Q: What does r2SCAN and r2SCAN+rVV10 give for As2 S1 Te2 (#166)?
A: The highest infrared-active longitudinal optical mode frequency is 256 cm^-1.

Task: estimate the r2SCAN and r2SCAN+rVV10 result for ordered Mg₀.₅Hg₀.₅Te (#122).
Answer: highest infrared-active longitudinal optical mode frequency 269 cm^-1

Q: What does r2SCAN meta-GGA give for Ge2 Mg6 Si1 (#71)?
A: The highest infrared-active longitudinal optical mode frequency is 332 cm^-1.

Q: What does r2SCAN meta-GGA give for Ge1 O6 Sc2 Zn1 (#146)?
A: The highest infrared-active longitudinal optical mode frequency is 725 cm^-1.